DFT results

PET-OMat-S (machine-learned potential) gives rocksalt CdSe (-1% biaxial strain in the (001) plane) a strain energy E_s of 1.858 meV atom⁻¹ and a mean in-plane stress σ_∥ (positive = tensile) of -1.269 GPa. WC gives RuPdZn2 (space group P4/mmm) a density of states N(E) averaged over approximately E_F ± 0.2 eV of 0.890 states/eV per atom and a ⟨v_F⟩ of 3.347 10⁵ m/s. LDA (VWN) predicts that NbMoSi (space group P-62m) has a density of states N(E) averaged over approximately E_F ± 0.2 eV of 0.400 states/eV per atom. rVV10 gives Ti4NbS5Se5 (space group P3m1) a formation enthalpy of -1.20 eV/atom. DFT (LDA) gives TiO2(B) (space group C2/m) a formation enthalpy of -3.39 eV/atom. Measurements on TiO2 (phase not stated) find a formation enthalpy of -938.7 kJ/mol (298 K). DFT-PBEsol gives CdCu2O3 (space group Pmmn) a volume per atom of 11.7 Å^3/atom. DFT-PBEsol gives NiBi2 (space group C2/m) (at 1 GPa) a volume per atom of 22.6 Å^3/atom. r2SCAN+rVV10 gives LaCuSi3 (space group I4mm) a calculated energy gap of 0.00 eV. DFT-HSE06 gives rocksalt BaTe (+0.75% biaxial strain in the (001) plane) a calculated energy gap of 2.37 eV. DFT-HSE06 gives MgZn2SSe2 (space group Cm) a calculated direct band gap of 2.954 eV. DFT-PBEsol predicts that LiCuGa2Se2S2 (space group C2) has a longitudinal wave speed c_L in a polycrystal of 4.662 km s⁻¹, a polycrystalline shear wave velocity of 2.465 km s⁻¹ and a Debye temperature derived from elastic moduli of 300.9 K. PET-OMAD-S (machine-learned potential) predicts that Ge5C (space group P-6m2) has a softest optical mode frequency at q = 0 (negative if unstable) of 38.05 cm-1.